Calculated properties

With rev-vdW-DF2, we obtain for the reaction of a surface-bound acac ligand with one O adatom yielding surface-bound CH<sub>3</sub>C(O)CHC(CH<sub>2</sub>)O and OH on the (10-15) face of Ru (acac: acetylacetonate) a transition-state C–H bond length for the bond being broken of 1.48 Å, a d(H–O) at the transition state for the incipient bond of 1.21 Å, a rigid-slab imaginary frequency at the first-order saddle point, given as a positive number of 1485 cm-1, a Bader charge on the adsorbate in the transition state (net) of -1.51 e and a ΔZPE‡ (forward) of -0.16 eV.

With rev-vdW-DF2, we obtain for the reaction Mo((CH3)3CN)2(N(CH3)2)2* → Mo((CH3)3CN)2(CH3NCH2)(N(CH3)2)* + H* on Mo(110) precovered with 3.4 N(CH3)2 per nm² (slab area 1.75 × 10⁻¹⁴ cm² per cell) (remark: the layer rearranges into a higher form than its reference, and a lower one may exist) a transition-state C–H bond length for the bond being broken of 1.57 Å, a rigid-slab imaginary frequency at the first-order saddle point, given as a positive number of 977 cm-1, a Bader charge on the adsorbate in the transition state (net) of -1.66 e and a ΔZPE‡ (forward) of 0.00 eV.